Calculated properties

transition-state theory on optB88-vdW//r2SCAN+rVV10 (no better than guessing on published processes) gives the initial uptake of bis(ethylcyclopentadienyl)ruthenium after the inhibitor 3-hexyne (100 Pa; a layer with a one-molecule gap in each cell wherever it stays) on bare ruthenium(0001) versus amorphous TiO2, OH coverage 4.1 nm⁻² (P_prec = 10 Pa) (remark: r2SCAN+rVV10 missed its lab check on sticking probabilities; first steps on ideal surfaces, not a film's selectivity; one patch of a glass that a learned potential made; this approach missed its lab check on selectivity; uptake on Ru(0001) is rough; uptake on TiO2 is rough) a log10[uptake rate on Ru(0001) / uptake rate on TiO2] at 250 °C of 3.9 and a log10[uptake rate on Ru(0001) / uptake rate on TiO2] at 350 °C of 2.5.